DFT results

With HISS, we obtain for near-interfacial F_i defect in an a-HfO2/a-InGaZn4O7 stack (within amorphous HfO2, 1.9 Å off interface 1, attached to 3 Hf in charge state q = +1, to 4 Hf in charge state q = -1) (remark: one site in one model; includes a wider rearrangement of the stack; involves a charge at which the stack's own anions bond to each other; the defect moves or rebonds away from this site; the same calculation in HSE06 missed its lab check) a +1/-1 CTL referenced to the VBM of amorphous InGaZn4O7 of 1.85 eV.